a-HfO₂ slab with 6.7 surface OH per nm², reaction [C6H6N]* + Hf(OiPr)4 → OiPr* + [C6H6N]Hf(OiPr)3 (Hf(OiPr)4 = tetraisopropoxohafnium) at a full inhibitor layer of aniline (bound by aniline + OH* → C6H6N* + H2O; 4.2 per nm²), less one molecule per cell,, in-plane cell area 1.19 nm²; r²SCAN+rVV10 (remark: not checked against measurements; in the adsorbed product the ligand only bridges to the surface; one patch of a glass that a learned potential made); reaction energy with the products still adsorbed, referenced to the separated reactants: -0.88 eV
a-SiO₂ slab with 4.1 surface OH per nm², reaction [C8H18O3P]* + Mo(CO)6 → [C8H18O3P]Mo(CO)5* + CO at a full inhibitor layer of octylphosphonic acid (bound by OctPO3H2 + OH* → PC8H18O3* + H2O; 4.1 per nm²), less one molecule per cell,, in-plane cell area 1.45 nm²; r²SCAN+rVV10 (remark: not checked against measurements; an unconfirmed saddle; one patch of a glass that a learned potential made; the reference layer relaxed to a lower form; the slab has a lower form); ETS − E(separated reactants): 1.38 eV; ETS − EIS, with the adsorbed state as initial state (IS): 1.86 eV
clean tungsten (110) surface, reaction [C2H5O]* + MoF6 → F* + [C2H5O]MoF5 at a full inhibitor layer of ethanol (bound by EtOH → C2H5O* + ½ H2; 6.7 per nm²), in-plane cell area 1.48 nm²; optB88-vdW//r²SCAN+rVV10 (remark: not checked against measurements; the top may be a constrained point on the way into the layer); ETS − E(separated reactants): -0.25 eV
clean tungsten-terminated WC(0001), MoF6 adsorbed, in-plane cell area 0.88 nm²; transition-state theory on rev-vdW-DF2//r²SCAN+rVV10 (remark: not checked against measurements); Arrhenius activation energy for molecular desorption (250 °C): 2.32 eV; log10(k_des/s⁻¹) for molecular desorption at 150 °C: -11.9; log10(k_des/s⁻¹) for molecular desorption at 250 °C: -6.6; log10(k_des/s⁻¹) for molecular desorption at 350 °C: -3.0; log10(k_des/s⁻¹) for molecular desorption at 450 °C: -0.4
amorphous MoO3 with 4.1 OH per nm² (a model of molybdenum's native oxide), carrying the product of O-H* + Ru(acac)3 → O-Ru(acac)2* + Hacac, reaction Ru(acac)2* + H2 → RuH(acac)* + Hacac, 1.46 nm² cell, gas at 10 Pa; transition-state theory on r²SCAN+rVV10 (remark: not checked against measurements; one patch of a glass that a learned potential made; the precursor's own reaction is doubtful); Arrhenius parameter Ea for the rate constant from the adsorbed state at 250 °C: 1.45 eV; log10 of the pre-exponential factor for the reaction from the adsorbed state in s⁻¹ at 250 °C: 10.0; log10 of the rate constant from the adsorbed state in s⁻¹ at 250 °C: -4.0; log kb (base 10, backward reaction, s⁻¹) at 250 °C: 1.5; Arrhenius activation energy for desorption of the gaseous product at 250 °C: 1.93 eV; base-10 logarithm of the Arrhenius A factor for release of the gaseous product from the surface, in s⁻¹, at 250 °C: 18.6
H-covered Co(0001) (1 ML, fcc sites), Mo(CO)6 adsorbed, at a gas pressure of 10 Pa, in a 0.84 nm² simulation cell; transition-state theory on rev-vdW-DF2//r²SCAN+rVV10 (remark: not checked against measurements; another reaction may be faster); log10 θeq of the intact molecule at 250 °C, neglecting reactions: -9.9
bare CoSi2(111), ending in a Si-Co-Si trilayer, reaction [C4H9S]* + Hf(NMe2)4 → NMe2* + [C4H9S]Hf(NMe2)3 (Hf(NMe2)4 = tetrakis(dimethylamido)hafnium) at a full inhibitor layer of butanethiol (bound by BuSH → C4H9S* + H*; 3.6 per nm²), 1.10 nm² cell, gas at 10 Pa; transition-state theory on r²SCAN+rVV10 (remark: not checked against measurements; a higher saddle may lie on the way; from a constrained structure, not a true saddle; the true top may be higher; with estimated vibrations); log10 of the net rate per site in s⁻¹ at 150 °C, ignoring competing reactions: -41.2; log10 of the net rate per site in s⁻¹ at 250 °C, ignoring competing reactions: -34.8; log10 of the net rate per site in s⁻¹ at 350 °C, ignoring competing reactions: -30.5
bare cubic TaN(100), distorted, reaction Ru(EtCp)(dmpd) → C14H19Ru* + H* (by C-H scission, with the H going to the surface's N; Ru(EtCp)(dmpd) = (2,4-dimethylpentadienyl)(ethylcyclopentadienyl)ruthenium), at a gas pressure of 10 Pa, in a 1.54 nm² simulation cell; transition-state theory on rev-vdW-DF2//r²SCAN+rVV10 (remark: this method missed its lab check on sticking probabilities; a higher saddle may lie on the way; a structure isn't fully relaxed; crowded by its periodic images; its electronic state is in doubt; the adsorbed molecule has a nearly broken bond; the ideal slab's distortion is peculiar to this cell; with estimated vibrations); log10 of the rate constant from the adsorbed state in s⁻¹ at 250 °C: -4.9
H-covered Ru(0001) (1 ML, fcc sites), reaction Ru(tmm)(CO)3 → Ru(CO)3* + tmm* (Ru(tmm)(CO)3 = tricarbonyl(trimethylenemethane)ruthenium), in-plane cell area 1.01 nm²; rev-vdW-DF2//r²SCAN+rVV10 (remark: not checked against measurements); reaction energy with the products still adsorbed, referenced to the separated reactants: 0.62 eV
non-crystalline RuO₂ skin on Ru(0001) carrying 3.8 OH groups per nm² (native oxide of ruthenium, modelled), reaction MoCl5 → MoCl4* + Cl* at a full inhibitor layer of 3-hexyne (bound by hexyne → C6H10*; 0.6 per nm²), at a gas pressure of 10 Pa, in a 1.57 nm² simulation cell; transition-state theory on rev-vdW-DF2//r²SCAN+rVV10 (remark: not checked against measurements; from a constrained structure, not a true saddle; its electronic state is in doubt; one patch of a glass that a learned potential made; with estimated vibrations); Arrhenius parameter Ea for the rate constant from the adsorbed state at 400 °C: 0.08 eV; log10 of the rate constant from the adsorbed state in s⁻¹ at 400 °C: 12.6; log kb (base 10, backward reaction, s⁻¹) at 400 °C: 12.2; log10 of the forward rate per site in s⁻¹ at 400 °C, ignoring the reverse reaction: 4.1
molybdenum (110) surface with an ordered (2×1) oxygen adlayer in three-fold hollows at half-monolayer coverage, reaction HfCp(NMe2)3 → C11H22HfN3* + H* (by C-H scission, on the surface's metal atoms; HfCp(NMe2)3 = (cyclopentadienyl)tris(dimethylamido)hafnium), in-plane cell area 1.12 nm²; RPBE//r²SCAN+rVV10 (remark: not checked against measurements; other bonds change too); reaction energy with the products still adsorbed, referenced to the separated reactants: 1.51 eV
clean copper (111) surface, reaction [C3H2N2]H* + HfCl4 → [C3H2N2]HfCl3* + HCl at a full inhibitor layer of imidazole (bound by imidazole → C3H3N2* + ½ H2; 6.1 per nm²), in-plane cell area 1.48 nm²; rev-vdW-DF2//r²SCAN+rVV10 (remark: not checked against measurements); ETS − E(separated reactants): 1.88 eV; ETS − EIS, with the adsorbed state as initial state (IS): 2.28 eV; reaction energy from the separated reactants to the separated products: 1.77 eV
hydroxyl-covered hexagonal La₂O₃(0001) (OH coverage 10.0 nm⁻²), reaction MoO2Cl2 → MoO2Cl* + Cl* at a full inhibitor layer of butanethiol (bound by BuSH + OH* → C4H9S* + H2O; 5.8 per nm²), in-plane cell area 1.20 nm²; r²SCAN+rVV10 (remark: not checked against measurements; from a constrained structure, not a true saddle; the slab has a lower form; the surface has many forms, and lower ones may exist); ETS − E(separated reactants): 1.09 eV; ETS − EIS, with the adsorbed state as initial state (IS): 1.41 eV; ΔE‡ shift of the TS level by the inhibitor (inhibited − uninhibited, best site on each): 4.14 eV
hydrogen-terminated 4H-SiC(0001) surface with one H bonded to each topmost Si, reaction Ru(tmm)(CO)3 → Ru(tmm)(CO)2* + CO (Ru(tmm)(CO)3 = tricarbonyl(trimethylenemethane)ruthenium), at a gas pressure of 10 Pa, in a 0.98 nm² simulation cell; transition-state theory on r²SCAN+rVV10 (remark: not checked against measurements; on the hexagonally stacked one of this polytype's two terraces); Arrhenius activation energy for desorption of the gaseous product at 250 °C: 0.04 eV; base-10 logarithm of the Arrhenius A factor for release of the gaseous product from the surface, in s⁻¹, at 250 °C: 13.3; log10 of the rate coefficient for desorption of the gaseous product in s⁻¹ at 250 °C: 12.9
clean (100)-oriented TiN surface, Mo(CO)6 adsorbed on a full inhibitor layer of butylamine (bound by BuNH2 → C4H10N* + ½ H2; 5.6 per nm²), less one molecule per cell,, at a gas pressure of 10 Pa, in a 1.78 nm² simulation cell; transition-state theory on rev-vdW-DF2//r²SCAN+rVV10 (remark: not checked against measurements; the adsorbed precursor has a lower state, perhaps behind a barrier; with estimated vibrations); log10 θeq of the intact molecule at 250 °C, neglecting reactions: -14.4
a-InGaZnO₄ slab with 6.9 surface OH per nm², reaction O-H* + RuO4 → O-RuO3(OH)*, at a gas pressure of 10 Pa, in a 1.16 nm² simulation cell; transition-state theory on rev-vdW-DF2//r²SCAN+rVV10 (remark: this method missed its lab check on sticking probabilities; one patch of a glass that a learned potential made; the product can fall back, so it assumes a further step that takes 1 s; the slab has a lower form; with estimated vibrations); log10 of the net rate per site in s⁻¹ at 150 °C, ignoring competing reactions: -15.4; log10 of the net rate per site in s⁻¹ at 250 °C, ignoring competing reactions: -14.9; log10 of the net rate per site in s⁻¹ at 350 °C, ignoring competing reactions: -14.5; log10 of the net rate per site in s⁻¹ at 450 °C, ignoring competing reactions: -14.3
amorphous Si₃N₄, surface groups: 4.3 NH₂/nm² + 4.3 NH/nm², reaction [C9H21NO3Si]H* + HfCl4 → [C9H21NO3Si]HfCl3* + HCl at a full inhibitor layer of (3-aminopropyl)triethoxysilane (bound by APTES → SiC9H22NO3* + H*; 1.7 per nm²), less one molecule per cell,, in-plane cell area 1.16 nm²; ωB97M-V//r²SCAN+rVV10 (remark: not checked against measurements; its edge-sharing tetrahedra may be unusually reactive; one patch of a glass that a learned potential made; the slab has a lower form); reaction energy from the separated reactants to the separated products: -0.38 eV
(0001) facet of wurtzite-type ZnO bearing 5.6 bridging hydroxyl (OH) groups per square nanometer, reaction O-H* + Ru(dmbd)(CO)3 → O-Ru(CO)3(dmbd·H)* (Ru(dmbd)(CO)3 = tricarbonyl(2,3-dimethylbutadiene)ruthenium), in-plane cell area 1.08 nm²; HSE06-D3(BJ)//r²SCAN+rVV10 (remark: r2SCAN+rVV10 missed its lab check on barriers; a lower path may exist; the polar slab has an unscreened field); ETS − E(separated reactants): 0.89 eV
hydroxylated monoclinic ZrO2(-111), with 4.5 bridging OH per nm², carrying the product of O-H* + MoO2(acac)2 → O-MoO2(acac)* + Hacac, reaction MoO2(acac)* + H2 → MoHO2* + Hacac, at a gas pressure of 10 Pa, in a 1.33 nm² simulation cell; transition-state theory on r²SCAN+rVV10 (remark: not checked against measurements); log10 of the rate coefficient for desorption of the gaseous product in s⁻¹ at 250 °C: 10.7; log10 of the reactive sticking probability at 250 °C: -15.7
amorphous WO3 with 4.1 OH per nm² (a model of tungsten's native oxide), carrying the product of O-H* + RuCp2 → O-Ru(C5H5)* + CpH, H2 adsorbed, at a gas pressure of 10 Pa, in a 1.46 nm² simulation cell; transition-state theory on r²SCAN+rVV10 (remark: not checked against measurements; one patch of a glass that a learned potential made; the precursor's own reaction is doubtful); log10 θeq of the intact molecule at 250 °C, neglecting reactions: -7.0
w-CoO(0001) with a bridging OH density of 5.7 × 10¹⁴ cm⁻² (Co native oxide model), reaction [C4H9O3P]* + MoCl5 → Cl* + [C4H9O3P]MoCl4* at a full inhibitor layer of butylphosphonic acid (bound by BuPO3H2 → PC4H10O3* + H*; 2.8 per nm²), less one molecule per cell,, at a gas pressure of 10 Pa, in a 1.40 nm² simulation cell; transition-state theory on r²SCAN+rVV10 (remark: not checked against measurements; a lower path may exist; from a constrained structure, not a true saddle; its electronic state is in doubt; the reference layer relaxed to a lower form; the top may be a constrained point on the way into the layer; with estimated vibrations); log10 of the pre-exponential factor for the reaction from the adsorbed state in s⁻¹ at 400 °C: 13.5; log10 of the rate constant from the adsorbed state in s⁻¹ at 400 °C: 2.7
amorphous Al2O3 with 7.2 OH per nm², reaction O-[C4H12NSi]* + WCl5 → O-WCl4* + [C4H12NSi]Cl at a full inhibitor layer of bis(dimethylamino)dimethylsilane (bound by SiMe2(NMe2)2 + H* → SiC4H12N* + C2H7N; 1.8 per nm²), 1.11 nm² cell, gas at 10 Pa; transition-state theory on rev-vdW-DF2//r²SCAN+rVV10 (remark: not checked against measurements; from a constrained structure, not a true saddle; one patch of a glass that a learned potential made; the slab has a lower form; the true top may be higher; with estimated vibrations); log10 of the net rate per site in s⁻¹ at 250 °C, ignoring competing reactions: 1.3; log10 of the net rate per site in s⁻¹ at 400 °C, ignoring competing reactions: 0.6; log10 of the net rate per site in s⁻¹ at 550 °C, ignoring competing reactions: 0.2
a-Ta₂O₅ slab with 4.7 surface OH per nm², MoCl5 adsorbed on a full inhibitor layer of butanethiol (bound by BuSH + OH* → C4H9S* + H2O; 3.1 per nm²), less one molecule per cell,, at a gas pressure of 10 Pa, in a 1.27 nm² simulation cell; transition-state theory on HSE06-D3(BJ)//r²SCAN+rVV10 (remark: not checked against measurements; one patch of a glass that a learned potential made; the slab has a lower form; with estimated vibrations); log10 θeq of the intact molecule at 400 °C, neglecting reactions: -2.2
H-passivated Si(110) with a single H bonded to every outermost Si atom, reaction Si-H* + Ge2H6 → Si-GeH3* + GeH4, in-plane cell area 1.25 nm²; r²SCAN+rVV10 (remark: not checked against measurements); reaction energy (from the separated reactants to the separated products, with the product in its lowest form found): -0.06 eV
hydroxylated rutile SnO2(110), with 4.7 terminal OH and 4.7 bridging OH per nm², reaction O-H* + MoF6 → O-MoF5* + HF, 1.29 nm² cell; r²SCAN+rVV10 (remark: this method missed its lab check on barriers; a lower path may exist; a proton moves first, over the path's highest saddle; includes a surface proton's move; other bonds change too; sensitive to the slab's thickness); ETS − EIS, with the adsorbed state as initial state (IS): 0.37 eV
clean rhodium (111) surface, reaction MoCl5 → MoCl4* + Cl* at a full inhibitor layer of (dimethylamino)trimethylsilane (bound by SiMe3(NMe2) → SiC5H14N* + ½ H2; 2.0 per nm²), in-plane cell area 0.99 nm²; optB88-vdW//r²SCAN+rVV10 (remark: not checked against measurements; an unconfirmed saddle; its electronic state is in doubt; r2SCAN+rVV10's magnetism here may be an artefact; the inhibitors move aside, over an unknown barrier); ETS − E(separated reactants): -3.07 eV; ETS − EIS, with the adsorbed state as initial state (IS): 0.38 eV; ΔE‡ shift of the TS level by the inhibitor (inhibited − uninhibited, best site on each): 1.01 eV
clean platinum (111) surface, reaction MoO2(acac)2 → MoO(acac)2* + O* (MoO2(acac)2 = bis(acetylacetonato)dioxomolybdenum), in-plane cell area 1.67 nm²; optB88-vdW//r²SCAN+rVV10 (remark: r2SCAN+rVV10 missed its lab check on barriers; a higher saddle may lie on the way; an unconfirmed saddle; its electronic state is in doubt); ETS − EIS, with the adsorbed state as initial state (IS): 1.04 eV; ETS − E(separated reactants): -0.68 eV